DFT results

Crystal, Space group, Method, Remark, Result, measured
Ga₄GeSb₂Se, I-42m, r2SCAN+rVV10, -, band center ε_4p − E_VBM of occupied Se states -3.92 eV, -
Ga₂ZnTe₂Se₂, C2, r2SCAN+rVV10, -, hole effective mass along a 0.14 m_0; hole effective mass along the b axis 0.76 m_0; effective mass of holes along c* 7.0 m_0, -
rubidium dichloroiodide, R-3m, r2SCAN+rVV10, -, energy separation between the two highest valence bands 0.36 eV, -
Cs2GaAcI6, C2/m, r2SCAN+rVV10, -, magnitude of the Ga quadrupole coupling constant 2.50 MHz; highest pure quadrupole resonance frequency of gallium 1.32 MHz; V_zz(Ac) 4.74 ×10²¹ V/m²; EFG asymmetry (Ac) 0.60, -
W₂VTa, Fm-3m, r2SCAN, -, Im ε_inter at ħω = 3 eV 19; Im ε_inter at ħω = 5 eV 25, -
NaSrVO4, P21/c, r2SCAN, -, V_zz(Na) -0.57 ×10²¹ V/m²; EFG asymmetry (Na) 0.33; magnitude of the Na quadrupole coupling constant 1.44 MHz; highest pure quadrupole resonance frequency of sodium 0.735 MHz; V_zz(Sr) 4.09 ×10²¹ V/m²; EFG asymmetry (Sr) 0.61, -
BaTaSe3, P21/c, r2SCAN+rVV10, -, average Ba Bader charge 1.46 e; average Ta Bader charge 1.68 e; average Se Bader charge -1.04 e, -
Ni₂USi₂, I4/mmm, r2SCAN, -, ρλ figure of merit along the worst transport axis 32.7 ×10⁻¹⁶ Ω m², -
ScHfTi2N4, P2/m, r2SCAN, "metallic, and in good metals electrons carry most of the heat", electronic thermal conductivity LσT at 300 K (Wiedemann–Franz) 35 W/m-K; Pugh ratio (K/G) 1.42; longitudinal wave velocity 8.30 km s⁻¹; transverse acoustic velocity 5.00 km s⁻¹; average speed of sound 5.53 km s⁻¹; θ_Debye 753 K; theoretical minimum κ_L 2.1 W/m-K, -
NiAs-type scandium monotelluride, -, r2SCAN+rVV10, -, reflectivity at 450 nm 25 %; reflectivity at 550 nm 22 %; reflectivity at 633 nm 28 %; reflectivity at 650 nm 32 %, -
HZO, P4/nbm, r2SCAN shifted to the HSE06 gap, -, long-wavelength index of refraction 2.14; high-frequency dielectric constant 4.59; RI at 589 nm 2.18; long-wavelength Δn 0.039; refractive-index anisotropy at 589 nm 0.042; V-number 44, -
Ga₂ZnRh₄Mn, P4/mmm, r2SCAN, -, shear modulus of elasticity 91.3 GPa; modulus of elasticity 238 GPa; Poisson's ratio σ 0.30; density 10.3 g/cc; bulk modulus 203 GPa; universal elastic anisotropy (A_U) 0.34, -
Ga₅Zn₂, R-3m, r2SCAN, -, Im ε_inter at ħω = 3 eV 11; Im ε_inter at ħω = 5 eV 2.3, -
BaPdSn2, Cmcm, r2SCAN, -, volume per atom 28.1 Å^3/atom, -
LaBa₂TeO₆, C2/m, r2SCAN, -, formation energy -2.57 eV atom⁻¹, -
UHg₃Te₂Cl₆, P2₁/c, r2SCAN+rVV10, -, formation energy -1.26 eV atom⁻¹, -
RuMgBiO₆, P-31c, r2SCAN, -, "pressure coefficient of the band gap dE_g/dP -7.9 meV/GPa; calculated bandgap volume deformation potential α_V 0.88 eV; calculated volume deformation potential of the minimum direct band gap 1.33 eV; volume dependence of the magnetic moment, ∂ln m/∂ln V 0.25; bulk modulus 111 GPa", -
C40H24N6O8Zn2, P-1, r2SCAN + SOC, -, SOC-induced valence-band spin splitting 0.00 meV; linear spin-splitting coefficient for holes 0.00 eV Å; magnitude of the conduction-band spin splitting 0.00 meV; conduction-band spin-splitting constant α 0.00 eV Å, -
Ni₂La₃BaO₈, Amm2, r2SCAN+U, -, electron effective mass along the b axis 0.17 m_0; effective mass of electrons along the crystallographic a axis 2.7 m_0, -
LiHBrCl, Cm, r2SCAN+rVV10, -, V_zz(Cl) 26.7 ×10²¹ V/m²; EFG asymmetry (Cl) 0.14; magnitude of the Cl quadrupole coupling constant 52.8 MHz; highest pure quadrupole resonance frequency of chlorine 26.5 MHz, -
C7H8N6O2S, P-1, r2SCAN+rVV10, -, elastic stiffness constant C24 0.2 GPa; elastic stiffness constant C25 -1.8 GPa; elastic stiffness constant C26 -1.4 GPa; elastic stiffness constant C34 3.0 GPa; elastic stiffness constant C35 -11.2 GPa; elastic stiffness constant C36 0.5 GPa, -
Cr2C, P-3m1, r2SCAN, -, ρλ figure of merit along the worst transport axis 12.1 ×10⁻¹⁶ Ω m², -
HgCuBaF₆, C2, HSE06, -, size of the largest magnetic moment inside any copper atomic sphere 0.81 μ_B, -
ZnAuLa₂Ge₂, Pmm2, r2SCAN, -, average Bader volume of La 23.1 Å3; average Bader volume of Au 27.0 Å3; average Bader volume of Zn 19.9 Å3; average Bader volume of Ge 24.7 Å3, -
Pd₃K₂Se₄, Fddd, r2SCAN+rVV10, -, energy separation between the two highest valence bands 0.00 eV, -
CoFe₄Ta, F-43m, r2SCAN, -, PDOS(E_F) of tantalum 5d orbitals per eV per atom of Ta 0.81; PDOS(E_F) of iron 3d orbitals per eV per atom of Fe 0.84; PDOS(E_F) of cobalt 3d orbitals per eV per atom of Co 2.08, -
AuAgMgSr, R3m, r2SCAN, -, average Sr Bader charge 1.39 e; average Mg Bader charge 1.44 e; average Ag Bader charge -1.08 e; average Au Bader charge -1.76 e, -
YPu2I6, C2/m, r2SCAN+rVV10, -, N(E_F) 0.69 per eV per atom, -
Rb₂Mn(SeO₄)₂·6H₂O, P2₁/c, r2SCAN+U, -, nearest-neighbour bond length d(H–O) 0.98 Å; nearest-neighbour bond length d(Se–O) 1.64 Å; nearest-neighbour bond length d(Mn–O) 2.14 Å; nearest-neighbour bond length d(Rb–O) 2.88 Å, -
MoK₃O₄, Pmn2₁, HSE06, -, calculated direct band gap 1.85 eV, -
BiIBr₄, C2/c, r2SCAN+rVV10, -, band center ε_4p − E_VBM of occupied Br states -2.10 eV, -
antifluorite rubidium telluride, Fm-3m, GW (G0W0 from r2SCAN), -, calculated direct band gap 3.90 eV; quasiparticle weight at the valence band maximum 0.77; quasi-particle pole strength at the conduction band bottom 0.83; calculated band gap in the presence of spin-orbit coupling 3.53 eV; calculated SOC-corrected minimum direct gap 3.71 eV, Rb2Te (phase not stated): band gap = 3.3 eV